Calculated properties

| compound | space group | method | ΔH_f [eV atom⁻¹] |
|---|---|---|---|
| N5Ta2V3 | P-6m2, hexagonal | PBEsol | -1.30 |